{"formula": "InAlP2", "sg": "P-4m2", "case": "+1.5% biaxial strain in the (100) plane", "xc": "GFN1-xTB (tight binding)", "mean atomic volume [Å3/atom]": 24.3}